Computed values

Within LDA, neutral V_Lu in KLuO₂ (No. 166) (28-atom cell, chemical potentials of the pure elements) (remark: doubtful: it includes the strain energy of another functional's geometry) is found to have a ΔEf of 12.81 eV. A sheet of SbS₂ (No. 12) (layer count 2) was studied in TM, where its ionization potential (IP) equals 4.84 eV.